According to DFT-r2SCAN, monoclinic SrPt(PO4)2 (space group C2/m) has a calculated direct band gap of 2.41 eV and a calculated band gap with SOC of 2.14 eV.